Calculated properties

[r2SCAN on r2SCAN+rVV10 geometries] 2H-WS2 (P63/mmc) containing 2.3×10²¹ cm⁻³ substitutional Nb_W defects (12.5% of W sites), layered bulk, periodic dopants (q = 0), undoped r2SCAN+rVV10 cell, w/o SOC (remark: not checked against measurements): distance of E_F below the VB edge (undoped host, equal number of holes, jellium countercharge) = 0.725 eV
[HSE06 on r2SCAN geometries] 4H-SiC (P63mc) doped with boron to 3.0×10²¹ cm⁻³ (6.25% of the silicon sites), periodically repeated neutral dopants, h site coordinated by 4 C, r2SCAN lattice constants of the pristine host, site symmetry 3m, no SOC (remark: not checked against measurements; another form is close in energy, and other methods may prefer it): distance of E_F below the VB edge (undoped host, equal number of holes, jellium countercharge) = 0.387 eV
[r2SCAN] InAs (F-43m) with Zn on 1.56% of the In sites (2.8×10²⁰ cm⁻³), periodic array of neutral dopants, at the undoped r2SCAN+rVV10 lattice, no spin-orbit coupling (remark: not checked against measurements): distance of E_F below the VB edge (undoped host, equal number of holes, jellium countercharge) = 0.115 eV
[r2SCAN on r2SCAN+rVV10 geometries] 2H-MoSe2 (P63/mmc) containing 2.0×10²¹ cm⁻³ substitutional As_Se defects (6.25% of Se sites), layered bulk, periodic dopants (q = 0), undoped r2SCAN+rVV10 cell, w/o SOC (remark: not checked against measurements): energy of the VBM above the Fermi level for the undoped host at the same hole concentration, assuming rigid bands = 0.466 eV, N(E_F) of the undoped host with rigid bands at the same hole concentration = 1.3e+22 per eV per cm³